ZnTe by r²SCAN => net spin moment 0.00 Bohr magnetons per atom
La17Sc6CrO36 (P1) by r²SCAN (remark: the magnetic order is undecided) => net spin moment 0.05 Bohr magnetons per atom
Heusler LiNi2Sn by r²SCAN => net spin moment 0.00 Bohr magnetons per atom
NbZn3Ga3 (R-3m) by r²SCAN => net spin moment 0.00 Bohr magnetons per atom
Ca7W4O19 (C2/m) by r²SCAN => net spin moment 0.00 Bohr magnetons per atom
Sr16V12O39 (P1) by r2SCAN+U (remark: the magnetic order is undecided) => net spin moment 0.03 Bohr magnetons per atom
V3Si2O8 (Cmce) by r2SCAN+rVV10 => net spin moment 0.00 Bohr magnetons per atom
ScMg5Pd6 (P2/m) by r²SCAN => net spin moment 0.00 Bohr magnetons per atom
RbPd4As2 (Cmmm) by r²SCAN => net spin moment 0.00 Bohr magnetons per atom
AgAl16Ti7O40 (Fmm2) by r²SCAN => net spin moment 0.00 Bohr magnetons per atom
Ca4GdO(BO3)3 (Cm) by HSE06 => net spin moment 0.00 Bohr magnetons per atom
Ir2PbSn2 (P63/mmc) by r²SCAN => net spin moment 0.00 Bohr magnetons per atom